Simulation summary

fluorinated wurtzite ZnO(10-10) with 11.9 F per nm², surface O atom (bonded to O and 2 Zn; 2.2 Å below the adsorbate-free surface's top heavy atom; one of 2 alike) beside reacted F2 (split into 2 × F (on Zn)), surface coverage 0.75 nm⁻² by r2SCAN ΔSCF on r2SCAN+rVV10 geometries (remark: its lab check passed, but had no case like this; the surface is metastable, as it has a lower form; other products may be lower) -> initial-state part of the O 1s shift (relative to the substrate's own line) 0.86 eV